As3Cs2Mo3 in P-6m2, hexagonal, no spin / r²SCAN+rVV10 / formation enthalpy -0.4 eV atom⁻¹
SiC: 4H-SiC with 3 N added and 1 C removed, structure b4375c / r²SCAN / E − E_initial -2.04 eV
InNi2Sc2 in P4/mbm, tetragonal / PBE / volumetric mass density 6.20 g cm⁻³ / formation energy with respect to competing phases 0 meV atom⁻¹ / E_coh 4.54 eV atom⁻¹ / density of states at the Fermi energy 0.62 per eV per atom
AgRhF4 in P21/c / r²SCAN / total magnetic moment per atom 0.0 μB per atom
SiO2(0.4 nm)/HfO2(2.6 nm)/TaC heterostructure whose capping and oxygen planes respectively contain 1 Y and 2 N atoms / PBEsol / work of separation (WoS) 6.94 J/m2
TlCl2 in I41/a, (101) surface / r²SCAN+rVV10 / valence band maximum below the vacuum level 7.0 eV
Na3AsS4 in P-421c, ion: Na, by: vacancy, directions: 1 / r²SCAN (on a learned potential's structures, which DFT didn't relax again where its forces were small, with any size correction from that potential's own relaxations) / Na vacancy migration barrier 0.02 eV
MgTe, doped with 10^19.9 cm⁻³ Na and 10^17.2 cm⁻³ Cl, grown at 650 °C with anion share 1 / VASP (PBEsol) / common logarithm of the number of holes per cubic centimeter 16.64 / log10 of the compensating charge concentration in cm⁻³ 18.63 / log₁₀(solubility/cm⁻³) 16.60 / supersaturation of the dopant 0.0697 eV
Cd knocked out of GaP at +1% strain / PBEsol Born-Oppenheimer dynamics with relativistic knock-on kinematics / incident-electron energy threshold for knock-on damage 273 keV
(10-11) Au2Th surface in P6/mmm, hexagonal / r²SCAN+rVV10 / vacuum work function 3.6 eV
Au2Zr in I4/mmm, tetragonal / r²SCAN+rVV10 / mean atomic volume 19 Å³ per atom
Si: the Si(001) surface with 1 B and 1 C added, structure 4f65d4 / r²SCAN / E − E_initial -2.10 eV
BaPd3 in Pm-3m / PBE / volumetric mass density 9.27 g cm⁻³ / formation energy with respect to competing phases 226 meV atom⁻¹ / E_coh 3.51 eV atom⁻¹ / density of states at the Fermi energy 0.59 per eV per atom
Sr3Sn2O7 in I4/mmm / r²SCAN / total magnetic moment per atom 0.0 μB per atom
Cu3LiSe4Sr2 in P21/m, monoclinic, anion: Se / r²SCAN+rVV10 / hydrolysis energy (forming H2Se) 0.02 eV per H₂O
InO3Sc in R-3, rhombohedral / r²SCAN / formation enthalpy -2.8 eV atom⁻¹
ZrO2: monoclinic ZrO2 with 1 C, 1 N and 1 H added, and 1 O removed, structure fb5844 / our DFT code (PBEsol) / E − E_initial -2.78 eV
(001) GePbS2 surface in P-1, triclinic / r²SCAN+rVV10 / specific surface energy 0.3 J/m2
double perovskite Ba2ScNbO6 in Fm-3m / r²SCAN / total magnetic moment per atom 0.0 μB per atom
(0001) Ce2Hf4Re3W9 surface in P-3m1, trigonal, another cut / PBE / specific surface energy 2.0 J/m2
(041) Ni2PbY2 surface in Cmmm, orthorhombic, no spin / r²SCAN+rVV10 / specific surface energy 1.3 J/m2
In2PSb/GaSb (cation first, ε = +1.2% in GaSb) / PBEsol / absolute value of the barrier strain 0.212 %
Ag2Au3S5 in C2/m / r²SCAN / computed electronic band gap 0.4 eV
Ge3As2 in C2/m / r²SCAN / formation enthalpy 0.0 eV atom⁻¹
Cu5Sr in P6/mmm, hexagonal / PBE / formation enthalpy -0.1 eV atom⁻¹
CdSn2Te4 in R-3m, rhombohedral / r²SCAN+rVV10 / mean atomic volume 31 Å³ per atom
AlSb:Zn ([Zn] = 10^19 cm⁻³, growth temperature 800 °C, anion share 0.5) / our DFT code (r²SCAN) / common logarithm of the number of holes per cubic centimeter 19.00 / acceptor level EA 0.0334 eV / log₁₀(solubility/cm⁻³) 20.40 / supersaturation of the dopant -0.665 eV
Al32Ga16N48:Ge at a strain of −1% / VASP (PBEsol, Makov-Payne) / depth of E(+/−) -0.189 eV / correlation energy (U) 0.472 eV / optical ionization energy E_opt 1.50 eV
Cu: the Cu(111) surface with 2 Cu and 1 Si added, structure 9b965e / our DFT code (PBEsol) / E − E_initial -0.51 eV
CuBeBr3 in C2/m / HSE06 / computed electronic band gap 4.2 eV
Pt3In/Re/Ru(0001) at +2% strain, 250 °C / VASP (RPBE) / lowest ΔE for place exchange with the second layer 1.80 eV / energy of adsorption of CO on the surface -0.627 eV / M–CO stretching frequency of atop CO 439 cm^-1 / ν(C–O) of atop CO 2050 cm^-1
As6Be4Ca3Zn2 in C2/m, monoclinic / r²SCAN+rVV10 / mean atomic volume 19 Å³ per atom